First-principles data

| crystal | space group | system | method | remark | result |
|---|---|---|---|---|---|
| ScFeC2 | Amm2, orthorhombic | -0.8% biaxial strain in the (001) plane | HSE06 | - | density of states within about 0.2 eV of the Fermi energy 0.260 states/eV per atom; spin polarization near the Fermi level -46.24 %; maximum site-projected spin moment 1.990 μB |
| Ni4InSn2Sb | I4/mmm, tetragonal | - | GAM | - | density of states within about 0.2 eV of the Fermi energy 0.638 states/eV per atom |
| IrCu4Ag | P3m1, trigonal | +3% uniaxial strain along [11-20] | HISS | doubtful: the average over energy may be far from the value at the Fermi level itself, and can even change the other way | density of states within about 0.2 eV of the Fermi energy 0.329 states/eV per atom |
| MgHfPtZn | P4_2/mmc, tetragonal | +3.6% biaxial strain in the (001) plane, other dimensions held | PBEsol | - | density of states within about 0.2 eV of the Fermi energy 0.481 states/eV per atom; strain energy Es 35.06 meV per atom; ⟨σ∥⟩ (tension positive) 8.476 GPa |